First-principles data

When BBr2Cl3Sc4 (C2/m) is calculated with r2SCAN, the ΔEf is -1.76 eV per atom. We ran r2SCAN on CaFe2Si3 (Cmcm) and found that its ΔEf is -0.37 eV per atom. When H6InKRu (P312) is calculated with r2SCAN, the ΔEf is -0.19 eV per atom. We ran r2SCAN+U on C2NiO6Rb (C2/c) and found that its ΔEf is -1.49 eV per atom. When GaSnY2 (Amm2) is calculated with r2SCAN, the ΔEf is -0.83 eV per atom. We ran r2SCAN on Al3CuPd2Y3 (P-62m) and found that its ΔEf is -0.77 eV per atom. We ran r2SCAN on Bi3InTa4O16 (P1) and found that its ΔEf is -2.45 eV per atom. When CaRhSb2 (R3m) is calculated with r2SCAN+rVV10, the ΔEf is -0.71 eV per atom.